First-principles data

(11-20)-oriented MgLa2MnO6 surface in R-3, 11.0 Å thick
functional: r²SCAN
remark: doubtful: the result may have an error that comes from the set-up or the analysis
maximum spin magnetic moment on a single atom: 2.579 μB

NpPd2Si2 in I4/mmm
functional: HSE06
remark: not the ground state
computed energy gap: 0.00 eV

ZnHgSe2 in Cm
functional: r²SCAN
bulk modulus K: 56 GPa

Ti2Ge in P4/nmm
functional: HSEsol
computed energy gap: 0.00 eV

CsRb2Ag3Bi2 in R-3m, Hg substituting for Ag, 1 in 12
functional: r²SCAN
unit cell dimension a: 6.522 Å
lattice parameter c: 23.69 Å

WPt12 in Im-3, neutral C at an interstitial site (C_i), 26-atom supercell
functional: r²SCAN+SOC
density of states within about 0.4 eV of the Fermi energy: 0.873 states/eV per atom

(10-10)-oriented La2Zn3Al6 surface in P-62m, 6.7 Å thick
functional: PET-OMat-S (machine-learned potential)
E_surf: 1.06 J m⁻²

Y6Se2S3 in C2/m, La substituting for Y (next to 6 S), 1 in 18
functional: HSE06
density of states within about 0.4 eV of the Fermi energy: 0.489 states/eV per atom

CsRbSb2S4 in C2, (100) surface, 11.8 Å film
functional: HSEsol
EA: 2.63 eV

Rh2PtAl4 in C2/m
functional: r²SCAN
V/N: 14.8 Å3/atom

Mg2ScVO6 in R3
functional: MS-B86bl
computed maximum bandgap in the neighbourhood of the Fermi energy: 2.640 eV
computed occupied-unoccupied gap: 2.640 eV

MgCu2I4 in I-42m
functional: PET-MAD-S 1.6 (machine-learned potential)
V/N: 32.3 Å3/atom

Ta2Te3, sheet
functional: PBEsol
remark: doubtful
density of states within about 0.4 eV of the Fermi energy: 0.384 states/eV per atom

RuTlOCl4, Te substituting for Cl in a sheet, 1 in 16
functional: HSE06
density of states within about 0.4 eV of the Fermi energy: 0.216 states/eV per atom

Te2SeSO8 in Cm
functional: r²SCAN
m_h* (harmonic average over directions): 3.492 m_0
median photon energy hν for optical transitions: 6.967 eV
excess enthalpy over a mechanical mixture of Ima2 TeSO4 and Ima2 TeSeO4: -0.835 meV atom⁻¹

PtSeTe in P3m1, neutral Te-on-Pt antisite (Te_Pt) (site 5 of 5), 45-atom supercell
functional: r²SCAN
density of states within about 0.4 eV of the Fermi energy: 0.329 states/eV per atom

(11-20)-oriented Sn3P4 surface in R-3m, 4.1 Å thick
functional: PBEsol
work function Φ: 4.64 eV

NbO-type MoN, substitutional O impurity at the N site (O_N), substitution level 1/12
functional: r²SCAN
unit cell dimension a: 4.094 Å
mean dopant-site bond length (CN = 4): 2.114 Å
relative change in volume per atom: 0.056 %

MnCoGe in P6_3/mmc, substitutional W impurity at the Ge site (W_Ge), substitution level 1/12
functional: r²SCAN
density of states within about 0.4 eV of the Fermi energy: 0.619 states/eV per atom
DOS spin polarization near E_F: -16.71 %
net spin magnetic moment per cell: 43.78 μB
maximum spin magnetic moment on a single atom: 3.348 μB

Cu2In2TeSeS2 in P1
functional: r²SCAN
formation energy: -0.51 eV atom⁻¹

Mg2MnAu9 in P4/mmm, neutral N interstitial, 24-atom cell, from the pure elements
functional: PBEsol
formation energy E_f: 2.57 eV

Ti2Pt2Pd in P4/mbm, (100) surface, 3.6 Å film
functional: rMS-RPBEl
density of states within about 0.2 eV of the Fermi energy: 1.226 states/eV per atom

Zr4Cu6AlGa in Fmm2
functional: PBEsol
formation energy: -0.28 eV atom⁻¹

AgCu6 in R-3, neutral Cu-on-Ag antisite (Cu_Ag), 28-atom supercell
functional: r²SCAN+SOC
density of states within about 0.4 eV of the Fermi energy: 0.291 states/eV per atom

Y3AuAl3Ge2 in P31m, substitutional Hf impurity at the Y site (Hf_Y), substitution level 1/9
functional: PBEsol
substitution energy: 1.13 eV

Nb3WVC5 in R3m, neutral Nb-on-vanadium antisite (Nb_V), 40-atom host supercell, chemical potentials taken from the elemental phases
functional: PBEsol
remark: doubtful
formation energy E_f: -0.35 eV

SrVSi2O7 in P21/m, In substituting for V, 1 in 4
functional: r²SCAN
net spin magnetic moment per cell: 2 μB
maximum spin magnetic moment on a single atom: 0.556 μB

MgCdHg4S6 in Cm
functional: LDA
remark: doubtful: it includes the strain energy of another functional's geometry
formation energy: -0.50 eV atom⁻¹

ScRh2Pt2In3 in Cm
functional: HSEsol
computed energy gap: 0.00 eV

Sc4As3Te in Cmmm
functional: rev-vdW-DF2
density of states within about 0.4 eV of the Fermi energy: 0.314 states/eV per atom

Y3PtZn2 in P-3m1, (11-20) surface, 9.8 Å film
functional: LDA
computed energy gap: 0.00 eV

RuIr4Co3 in P4/mmm
functional: vdW-DF-cx
density of states within about 0.2 eV of the Fermi energy: 1.257 states/eV per atom
DOS spin polarization near E_F: -5.84 %
maximum spin magnetic moment on a single atom: 1.142 μB